When orthorhombic CdSnPSb (I212121, orthorhombic) is calculated with DFT (r2SCAN), the unit-cell edge length a is 6.171 angstrom, the unit-cell parameter b is 6.299 angstrom and the lattice parameter c is 12.32 angstrom. When tetragonal LaSc2In3 intermetallic (P4/mmm, tetragonal) is calculated with MACE-MPA-0 (machine-learned potential), the GH is 19.03 GPa, the E_VRH is 51.49 GPa, the stiffness matrix element C11 is 61.40 GPa, the stiffness matrix element C12 is 54.80 GPa, the stiffness matrix element C13 is 54.80 GPa and the stiffness matrix element C33 is 80.52 GPa. When a neutral nitrogen vacancy (V_{N}) in rhombohedral yttrium scandium nitride YScN2 (R-3m, rhombohedral) (28-atom supercell, referenced to the pure elements) is calculated with DFT (r2SCAN), the defect formation energy is 3.8 eV. When Cu4As (I4/m) is calculated with HSEsol, the electronic DOS in a window of about ±0.2 eV centered on the Fermi energy is 0.232 states/eV per atom.